Computed values

When Cs2TeSeO8 (space group I-4m2) is calculated with r2SCAN (remark: doubtful: the cell and its end members may not have kept one structure), the enthalpy of mixing ΔH_mix from the I41/amd end members CsSeO4 and CsTeO4 is 1.033 meV atom⁻¹.